Q: What does mBEEF give for trigonal Sn3WS6Se2 in P3m1, trigonal (remark: doubtful: it includes the strain energy of another functional's geometry)?
A: The formation energy is -0.31 eV/atom.

Task: estimate the MACE-MPA-0 (machine-learned potential) result for triclinic MgIn2SeSTe2 in P1, triclinic.
Answer: formation energy -0.63 eV/atom

Q: What does DFT-PBEsol give for tetragonal CaY2Cu in P4/mmm, tetragonal?
A: The formation energy is -0.04 eV/atom.

Q: What does r2SCAN+rVV10 give for Sn2GeSi in R3m?
A: The formation energy is 0.13 eV/atom.

Task: estimate the DFT (r2SCAN) result for TiTaWRu in P4mm.
Answer: formation energy -0.38 eV/atom

Q: What does DFT (r2SCAN) give for BaSrCaWO6 in Cm?
A: The formation energy is -3.05 eV/atom.

Q: What does MS-PBEl give for orthorhombic MgZr3 in Pmmn, orthorhombic (remark: doubtful: it includes the strain energy of another functional's geometry)?
A: The formation energy is 0.04 eV/atom.

Q: What does vdW-DF-C09 give for tetragonal PtIr2CuAl4 in P4mm, tetragonal (remark: doubtful: it includes the strain energy of another functional's geometry)?
A: The formation energy is -0.72 eV/atom.